First-principles data

formula; system; functional; remark; quadrupole coupling C_Q of ¹⁷O [MHz]
low-density amorphous InGaZnO4 (5.53 g/cm³); "O atom (bonded to 1 Ga and 2 Zn; 2.94 Å from the defect) at an O vacancy holding one H (charge -1; as H on metal; the missing O was bonded to 2 In and 1 Ga; nearest metals Ga at 2.0 Å, In at 2.6 Å, In at 2.9 Å, Ga at 2.9 Å and Zn at 3.3 Å)"; HSE06 on r²SCAN geometries; "such values missed their lab check; a learned potential made the glass; metals trap two of the electrons, and in HSE06 such forms are almost never as stable as charge +1; the sign means little, as η is near 1"; 3.77